{"formula": "ZnGaPS", "sg": "R3m", "case": "(11-20) surface", "xc": "HSE06, with the vacuum from r2SCAN+rVV10", "ionisation energy by HSE06 [eV]": 6.04, "electron affinity by HSE06 [eV]": 3.26}
{"formula": "InOCl(001) slab", "sg": "No. 129", "xc": "HSE06, with the vacuum from r2SCAN+rVV10", "ionisation energy by HSE06 [eV]": 9.15, "electron affinity by HSE06 at the most stable face [eV]": 7.60}
{"formula": "HgTh(AsO4)2(100) slab", "sg": "No. 119", "xc": "HSE06, with the vacuum from r2SCAN+rVV10", "ionisation energy by HSE06 [eV]": 8.47, "electron affinity by HSE06 [eV]": 4.65}
{"formula": "NaLi2BiCl6(0001) slab", "sg": "No. 148", "case": "against: GaAs", "xc": "HSE06, with the vacuum from r2SCAN+rVV10", "ionisation energy by HSE06 [eV]": 7.68, "electron affinity by HSE06 [eV]": 2.71}
{"formula": "defect chalcopyrite CdAl2Te4(100) slab", "sg": "No. 82", "xc": "HSE06, as a correction to r2SCAN+rVV10", "ionisation energy by HSE06 [eV]": 6.39}
{"formula": "KAg2TaS4(001) slab", "sg": "No. 121", "xc": "HSE06, with the vacuum from r2SCAN+rVV10", "ionisation energy by HSE06 [eV]": 6.53, "electron affinity by HSE06 at the most stable face [eV]": 3.70}
{"formula": "InSnF3(0001) slab", "sg": "No. 148", "case": "against: Si", "xc": "HSE06, with the vacuum from r2SCAN+rVV10", "ionisation energy by HSE06 [eV]": 5.24, "electron affinity by HSE06 [eV]": 2.51}
{"formula": "Li4B3N3Te2(0001) slab", "sg": "No. 150", "xc": "HSE06, with the vacuum from r2SCAN+rVV10", "ionisation energy by HSE06 [eV]": 4.34, "electron affinity by HSE06 [eV]": 0.95}
{"formula": "HfSnO4(010) slab", "sg": "No. 31", "xc": "HSE06, with the vacuum from r2SCAN+rVV10", "ionisation energy by HSE06 [eV]": 9.25, "electron affinity by HSE06 [eV]": 5.07}
{"formula": "HgCd2Cl6(001) slab", "sg": "No. 2", "case": "against: Si", "xc": "HSE06, with the vacuum from r2SCAN+rVV10", "ionisation energy by HSE06 [eV]": 8.53, "electron affinity by HSE06 [eV]": 4.46}
{"formula": "Tl3OBr(10-10) slab", "sg": "No. 194", "xc": "HSE06, with the vacuum from r2SCAN+rVV10", "ionisation energy by HSE06 [eV]": 5.07, "electron affinity by HSE06 at the most stable face [eV]": 3.22}
{"formula": "CaPb(BO3)2(10-14) slab", "sg": "No. 148", "xc": "HSE06, with the vacuum from r2SCAN+rVV10", "ionisation energy by HSE06 [eV]": 8.04, "electron affinity by HSE06 at the most stable face [eV]": 4.08}